Simulation summary

* La2OTeS (Ima2): hybrid DFT (HSE06) (remark: doubtful: it includes the strain energy of another functional's geometry) ΔE_mix vs. Ibam La2OS2 and Ibam La2OTe2 60.91 meV atom⁻¹
* La4O2Te3S (Cm): hybrid DFT (HSE06) (remark: doubtful: it includes the strain energy of another functional's geometry) ΔE_mix vs. Ibam La2OS2 and Ibam La2OTe2 39.89 meV atom⁻¹